DFT results

Q: What does PET-OMAD-S (machine-learned potential) give for RhAg8 (space group I4/mmm) (remark: without LO-TO splitting)?
A: The highest-frequency Γ mode without LO–TO splitting is 170 1/cm.

Q: What does MACE-MPA-0 (machine-learned potential) give for PtCo₃ (space group I4/mmm, tetragonal) (remark: without LO-TO splitting)?
A: The highest-frequency Γ mode without LO–TO splitting is 224 1/cm.

Q: What does PET-MAD-S 1.6 (machine-learned potential) give for strontium fluorotitanate (space group Fm3̄m, cubic) (remark: without LO-TO splitting)?
A: The highest-frequency Γ mode without LO–TO splitting is 634 1/cm.

Task: estimate the PET-OMat-S (machine-learned potential) result for Sc3NiAl3Si2 (space group P-62m) (remark: without LO-TO splitting).
Answer: highest-frequency Γ mode without LO–TO splitting 362 1/cm

Q: What does GGA-PBEsol give for ZrSc₄Mg (space group P4/mmm, tetragonal) (remark: without LO-TO splitting)?
A: The highest-frequency Γ mode without LO–TO splitting is 240 1/cm.

Task: estimate the GGA-PBEsol result for SrMg2H6 (space group P-31m) (remark: without LO-TO splitting).
Answer: highest-frequency Γ mode without LO–TO splitting 1321 1/cm

Q: What does GGA-PBEsol give for CaMgAl (space group P-62m) (remark: without LO-TO splitting)?
A: The highest-frequency Γ mode without LO–TO splitting is 274 1/cm.

Task: estimate the PET-OMAD-S (machine-learned potential) result for Ba2Pt3 (space group Cmce) (remark: without LO-TO splitting).
Answer: highest-frequency Γ mode without LO–TO splitting 183 1/cm

Task: estimate the GGA-PBEsol result for CuCdAlS3 (space group Cm) (remark: without LO-TO splitting).
Answer: highest-frequency Γ mode without LO–TO splitting 462 1/cm

Q: What does PET-MAD-S 1.6 (machine-learned potential) give for Al3AsSb2 (space group P63mc) (remark: without LO-TO splitting)?
A: The highest-frequency Γ mode without LO–TO splitting is 355 1/cm.

Q: What does PET-OMAD-S (machine-learned potential) give for AlInBP₃ (space group P3m1, trigonal) (remark: without LO-TO splitting)?
A: The highest-frequency Γ mode without LO–TO splitting is 698 1/cm.

Task: estimate the PET-OMAD-S (machine-learned potential) result for RuGeSi (space group P4/nmm) (remark: without LO-TO splitting).
Answer: highest-frequency Γ mode without LO–TO splitting 434 1/cm

Task: estimate the GGA-PBEsol result for Ba2MgBi2 (space group Cmc21) (remark: without LO-TO splitting).
Answer: highest-frequency Γ mode without LO–TO splitting 217 1/cm

Task: estimate the GGA-PBEsol result for Ga₃V (space group I4/mmm, tetragonal) (remark: without LO-TO splitting).
Answer: highest-frequency Γ mode without LO–TO splitting 260 1/cm

Q: What does MACE-MPA-0 (machine-learned potential) give for IrRuLa₄ (space group Cmmm, orthorhombic) (remark: without LO-TO splitting)?
A: The highest-frequency Γ mode without LO–TO splitting is 160 1/cm.

Task: estimate the GGA-PBEsol result for Ti4WCo3 (space group P4/mmm) (remark: without LO-TO splitting).
Answer: highest-frequency Γ mode without LO–TO splitting 334 1/cm

Q: What does PET-MAD-S 1.6 (machine-learned potential) give for SnSi8C (space group Cm) (remark: without LO-TO splitting)?
A: The highest-frequency Γ mode without LO–TO splitting is 704 1/cm.

Task: estimate the GGA-PBEsol result for AgLa₆Mg₅ (space group Cmmm, orthorhombic) (remark: without LO-TO splitting).
Answer: highest-frequency Γ mode without LO–TO splitting 213 1/cm

Task: estimate the GGA-PBEsol result for ScPd7Ge2 (space group I4/mmm) (remark: without LO-TO splitting).
Answer: highest-frequency Γ mode without LO–TO splitting 250 1/cm

Task: estimate the GGA-PBEsol result for Ni₄Rh₃ (space group I4/mmm, tetragonal) (remark: without LO-TO splitting).
Answer: highest-frequency Γ mode without LO–TO splitting 268 1/cm

Q: What does GGA-PBEsol give for PdCaAs₂ (space group Cmcm, orthorhombic) (remark: without LO-TO splitting)?
A: The highest-frequency Γ mode without LO–TO splitting is 238 1/cm.

Task: estimate the GGA-PBEsol result for TlLi₂AsS₄ (space group I4̄2m, tetragonal) (remark: without LO-TO splitting).
Answer: highest-frequency Γ mode without LO–TO splitting 391 1/cm

Q: What does GGA-PBEsol give for HgCd₃SeTe₃ (space group Cm, monoclinic) (remark: without LO-TO splitting)?
A: The highest-frequency Γ mode without LO–TO splitting is 178 1/cm.

Task: estimate the GGA-PBEsol result for SnInCu₂ (space group Pmmn, orthorhombic) (remark: without LO-TO splitting).
Answer: highest-frequency Γ mode without LO–TO splitting 241 1/cm

Task: estimate the PET-OMAD-S (machine-learned potential) result for GaAgAu₂Ba (space group I4̄m2, tetragonal) (remark: without LO-TO splitting).
Answer: highest-frequency Γ mode without LO–TO splitting 145 1/cm

Q: What does MACE-MPA-0 (machine-learned potential) give for Ti₂HfSe (space group Cmcm, orthorhombic) (remark: without LO-TO splitting)?
A: The highest-frequency Γ mode without LO–TO splitting is 236 1/cm.

Task: estimate the GGA-PBEsol result for Ga₆Co₅Fe (space group Immm, orthorhombic) (remark: without LO-TO splitting).
Answer: highest-frequency Γ mode without LO–TO splitting 291 1/cm

Task: estimate the GGA-PBEsol result for AuAsTe (space group P2₁/c, monoclinic) (remark: without LO-TO splitting).
Answer: highest-frequency Γ mode without LO–TO splitting 207 1/cm

Q: What does PET-MAD-S 1.6 (machine-learned potential) give for In₄SbSe₃ (space group I4/mmm, tetragonal) (remark: without LO-TO splitting)?
A: The highest-frequency Γ mode without LO–TO splitting is 163 1/cm.

Task: estimate the GGA-PBEsol result for Ag5Al4 (space group I4/mmm) (remark: without LO-TO splitting).
Answer: highest-frequency Γ mode without LO–TO splitting 286 1/cm

Task: estimate the GGA-PBEsol result for ZnAuHf₄C₂ (space group P6̄m2, hexagonal) (remark: without LO-TO splitting).
Answer: highest-frequency Γ mode without LO–TO splitting 576 1/cm

Task: estimate the MACE-MPA-0 (machine-learned potential) result for Al₅NiCo₂Ru₂ (space group Amm2, orthorhombic) (remark: without LO-TO splitting).
Answer: highest-frequency Γ mode without LO–TO splitting 369 1/cm